{"compound": "cubic Cs2BiInCl6", "space_group": "Fm-3m, cubic", "method": "DFT-r2SCAN", "net moment [μB per atom]": 0.00}